Simulation summary

With LAK, we obtain for Cs2CdSeSO6 (space group #160) (under an applied pressure of 4.5 GPa) a volume of 17.1 Å³ per atom.
Calculations on W2MoCrN4 (space group P3m1) with DFT-r2SCAN yield a volume of 9.6 Å³ per atom.